| formula | symmetry | functional | S (undoped, τ ∝ 1/DOS, 300 K) [uV/K] | S (undoped, τ ∝ 1/DOS, 600 K) [uV/K] | S (undoped, τ ∝ 1/DOS, 900 K) [uV/K] |
|---|---|---|---|---|---|
| stannite Cu2CdSnTe4 | - | HSE06 + spin-orbit coupling | -320 | -277 | -200 |
| WGe2 | Pnma | HSE06 + spin-orbit coupling | -13 | -24 | -33 |